DFT results

r²SCAN gives triclinic CaO5PdV [P-1] a Pd 4d PDOS per atom integrated over occupied states of 8.1, a barycentre of the filled part of the Pd 4d band referenced to the valence band edge E_v of -2.98 eV, a V 3d PDOS per atom integrated over occupied states of 3.0, a barycentre of the filled part of the V 3d band referenced to the valence band edge E_v of -4.38 eV, an O 2p PDOS per atom integrated over occupied states of 4.9 and a barycentre of the filled part of the O 2p band referenced to the valence band edge E_v of -3.53 eV.

r2SCAN+rVV10 predicts that monoclinic Bi3La8Sn3 [C2] has a Sn 5p PDOS per atom integrated over occupied states of 3.0, a centre of gravity of the occupied Sn 5p states with respect to the Fermi energy of -1.62 eV, a Bi 6s PDOS per atom integrated over occupied states of 1.6, a centre of gravity of the occupied Bi 6s states with respect to the Fermi energy of -10.93 eV, a Bi 6p PDOS per atom integrated over occupied states of 3.6 and a centre of gravity of the occupied Bi 6p states with respect to the Fermi energy of -2.52 eV.

r2SCAN+rVV10 predicts that monoclinic Ag2NSSr6 [P21/c] has an Ag 4d PDOS per atom integrated over occupied states of 9.9, a centre of gravity of the occupied Ag 4d states with respect to the Fermi energy of -4.78 eV, a N 2p PDOS per atom integrated over occupied states of 4.9, a centre of gravity of the occupied N 2p states with respect to the Fermi energy of -1.98 eV, a S 3p PDOS per atom integrated over occupied states of 5.4 and a centre of gravity of the occupied S 3p states with respect to the Fermi energy of -3.83 eV.

r2SCAN+U predicts that Cu3ZnV4O14 [P1] has an O 2p PDOS per atom integrated over occupied states of 4.9 and a barycentre of the filled part of the O 2p band referenced to the valence band edge E_v of -2.66 eV.

r2SCAN+rVV10 gives rhombohedral PtS2 [R-3m] a Pt 5d PDOS per atom integrated over occupied states of 8.2, a barycentre of the filled part of the Pt 5d band referenced to the valence band edge E_v of -3.99 eV, a S 3p PDOS per atom integrated over occupied states of 4.4 and a barycentre of the filled part of the S 3p band referenced to the valence band edge E_v of -3.32 eV.

r²SCAN gives tetragonal ErFe2Ge2 [I4/mmm] a Ge 4p PDOS per atom integrated over occupied states of 3.2 and a centre of gravity of the occupied Ge 4p states with respect to the Fermi energy of -3.53 eV.

r2SCAN+rVV10 gives monoclinic AsLa4N2Sb2 [C2/m] a La 5d PDOS per atom integrated over occupied states of 1.8, a centre of gravity of the occupied La 5d states with respect to the Fermi energy of -2.32 eV, a La 4f PDOS per atom integrated over occupied states of 0.2, a centre of gravity of the occupied La 4f states with respect to the Fermi energy of -1.36 eV, a Sb 5s PDOS per atom integrated over occupied states of 1.6 and a centre of gravity of the occupied Sb 5s states with respect to the Fermi energy of -8.67 eV.

r2SCAN+rVV10 gives monoclinic Bi2La4N2P [C2/m] a La 5d PDOS per atom integrated over occupied states of 1.8, a centre of gravity of the occupied La 5d states with respect to the Fermi energy of -2.35 eV, a La 4f PDOS per atom integrated over occupied states of 0.2, a centre of gravity of the occupied La 4f states with respect to the Fermi energy of -1.42 eV, a Bi 6s PDOS per atom integrated over occupied states of 1.7 and a centre of gravity of the occupied Bi 6s states with respect to the Fermi energy of -10.24 eV.

r²SCAN gives trigonal Ba6InPdRh [P312] a Ba 5p PDOS per atom integrated over occupied states of 6.0, a centre of gravity of the occupied Ba 5p states with respect to the Fermi energy of -14.30 eV, a Rh 4d PDOS per atom integrated over occupied states of 9.1, a centre of gravity of the occupied Rh 4d states with respect to the Fermi energy of -1.81 eV, a Pd 4d PDOS per atom integrated over occupied states of 9.7 and a centre of gravity of the occupied Pd 4d states with respect to the Fermi energy of -2.93 eV.

r²SCAN predicts that tetragonal HIrLaSi [P4/nmm] has a Si 3p PDOS per atom integrated over occupied states of 2.8, a centre of gravity of the occupied Si 3p states with respect to the Fermi energy of -3.72 eV, a H 1s PDOS per atom integrated over occupied states of 1.1 and a centre of gravity of the occupied H 1s states with respect to the Fermi energy of -4.17 eV.

r2SCAN+rVV10 predicts that Sb5Se [Imm2] has a Sb 5s PDOS per atom integrated over occupied states of 1.8, a centre of gravity of the occupied Sb 5s states with respect to the Fermi energy of -9.44 eV, a Sb 5p PDOS per atom integrated over occupied states of 3.1, a centre of gravity of the occupied Sb 5p states with respect to the Fermi energy of -3.56 eV, a Se 4p PDOS per atom integrated over occupied states of 4.4 and a centre of gravity of the occupied Se 4p states with respect to the Fermi energy of -3.70 eV.

r²SCAN gives YPdP [Pnma] an Y 4d PDOS per atom integrated over occupied states of 2.1, a centre of gravity of the occupied Y 4d states with respect to the Fermi energy of -3.43 eV, a Pd 4d PDOS per atom integrated over occupied states of 9.3, a centre of gravity of the occupied Pd 4d states with respect to the Fermi energy of -3.71 eV, a P 3p PDOS per atom integrated over occupied states of 3.9 and a centre of gravity of the occupied P 3p states with respect to the Fermi energy of -4.01 eV.